Simulation summary

crystal	space group	method	remark	ħω_p of the lowest plasmon (most conductive polarisation or polarisation average) [eV]
Li2Ti3S6	R-3	r2SCAN+rVV10, for the best-conducting or the mean polarisation	-	1.01
Li₂Zn₃Al intermetallic	P6₃/mmc, #194	r2SCAN, for the best-conducting or the mean polarisation	-	12.33
BaPtGe (barium platinum germanide)	P2₁3, #198	r2SCAN, for the best-conducting or the mean polarisation	-	10.75
Sc₂Ni₄Pd₂B (scandium nickel palladium boride)	P4/mmm, #123	r2SCAN, for the best-conducting or the mean polarisation	-	13.24
Mg₄Al₃Ge₄ (magnesium aluminum germanide)	C2/m, #12	r2SCAN, for the best-conducting or the mean polarisation	-	15.51
Sr₃PdGa₅ intermetallic	P6̄2m, #189	r2SCAN, for the best-conducting or the mean polarisation	-	11.16
LiPd2Sn	Fm-3m	r2SCAN, for the best-conducting or the mean polarisation	above a zero of ε1 at 2.94 eV that is too damped to count	12.51
LuBiTe (lutetium bismuth telluride)	P4/nmm, #129	r2SCAN+rVV10, for the best-conducting or the mean polarisation	-	16.66